Computed values

Task: estimate the r²SCAN + SOC result for holes in Ba3PtAl10O20 in C2/m.
Answer: Seebeck coefficient at 600 K (doping 1e+18 per cm³) 701 μV/K, Seebeck coefficient at 600 K (doping 1e+19 per cm³) 502 μV/K, Seebeck coefficient at 600 K (doping 1e+20 per cm³) 302 μV/K and Seebeck coefficient at 600 K (doping 1e+21 per cm³) 83 μV/K

Task: estimate the r²SCAN and HSE06 result for K2Cu(CO3)2 in Fdd2 (remark: signs depend on the cell's orientation).
Answer: piezoelectric strain coefficient (d15) -15.6 pC/N, piezoelectric strain coefficient (d24) -12.9 pC/N, piezoelectric strain coefficient (d31) -2.2 pC/N, piezoelectric strain coefficient (d32) 6.1 pC/N and piezoelectric strain coefficient (d33) -7.6 pC/N